Computed values

crystal, system, functional, remark, result
"CoCp2 adsorbed on Si(100)-(2×1), with one F on each dimer atom", "coverage 0.85 per nm², intact", r²SCAN+rVV10, "the gap nearly closes, so it's sensitive to the cell and method", "q_ads (Bader, net) 0.61 e; VL shift upon adsorption -2.41 eV; modulus of the adsorbate's Hirshfeld-projected spin magnetic moment 0.37 μ_B"
"MgCp2 adsorbed on fluorinated rutile TiO2(110), with 5.2 terminal F and 5.2 bridging F per nm²", "coverage 0.87 per nm², intact", r²SCAN+rVV10, "partly dissociated, with a bond stretched by over 18%; the gap nearly closes, so it's sensitive to the cell and method; the surface is metastable, as it has a lower form", "q_ads (Bader, net) 0.99 e; VL shift upon adsorption -1.27 eV; modulus of the adsorbate's Hirshfeld-projected spin magnetic moment 1.00 μ_B"
CH3CH2CH2CH adsorbed on tetragonal MoSi2(110) with mixed Mo/Si termination, -, rev-vdW-DF2, -, total net Bader charge summed over the adsorbate atoms -1.29 e; adsorption-induced work function shift Δφ for a surface area of 1.25 nm² per adsorbate -0.46 eV; highest-frequency harmonic mode of the adsorbate 3017 cm-1
SiH3SiH2SiH2 adsorbed on Ni-terminated δ-Ni2Si(100) (axes b < a < c) precovered with 5.7 CO per nm², 1.05 nm² cell, rev-vdW-DF2, "the layer rearranges into a higher form than its reference, and a lower one may exist", total net Bader charge summed over the adsorbate atoms 0.44 e; change in surface work function after adsorption -0.25 eV; highest-frequency harmonic mode of the adsorbate 2181 cm-1